First-principles data

crystal	symmetry	experiment	functional	result
ScLiC	P4/nmm	-	DFT-r2SCAN	calculated density 3.10 g/cm3; energy relative to the most stable decomposition products 166 meV per atom; crystal binding energy relative to isolated atoms 4.64 eV/atom; electronic DOS g(E_F) 0.09 per eV per atom
PbSO3	P21/m	density 6.44 g/cm³ (scotlandite, monoclinic, calculated from X-ray cell)	DFT-r2SCAN	calculated density 6.47 g/cm3; energy relative to the most stable decomposition products 100 meV per atom; crystal binding energy relative to isolated atoms 4.25 eV/atom
Nb₈K₅Rb₃N₁₆	P-1	-	DFT-r2SCAN	calculated density 3.98 g/cm3; energy relative to the most stable decomposition products -1 meV per atom; crystal binding energy relative to isolated atoms 5.21 eV/atom
BaYSi4N7	P63mc	density 4.634 g/cm³ (powder, from X-ray cell)	DFT-r2SCAN	calculated density 4.62 g/cm3; energy relative to the most stable decomposition products -16 meV per atom; crystal binding energy relative to isolated atoms 5.96 eV/atom
BaLaCuO4	C2/m	-	DFT-r2SCAN	calculated density 6.86 g/cm3; energy relative to the most stable decomposition products 3 meV per atom; crystal binding energy relative to isolated atoms 5.48 eV/atom
PtTe	R-3m	-	r2SCAN+rVV10	calculated density 11.26 g/cm3; energy relative to the most stable decomposition products 154 meV per atom; crystal binding energy relative to isolated atoms 4.53 eV/atom; electronic DOS g(E_F) 0.49 per eV per atom
Rb3PS4	Pnma	-	r2SCAN+rVV10	calculated density 2.97 g/cm3; energy relative to the most stable decomposition products -83 meV per atom; crystal binding energy relative to isolated atoms 3.50 eV/atom
PdZn₃Na₂Cl₁₂	P-31m	-	rev-vdW-DF2	calculated density 3.16 g/cm3; energy relative to the most stable decomposition products 46 meV per atom